{"compound": "Ca₂ZnSi₂O₇", "space_group": "P4̄2₁m, No. 113", "system": "(100) facet, O termination above Ca, from the bulk band edges", "method": "HSE06", "electron affinity [eV]": 2.42}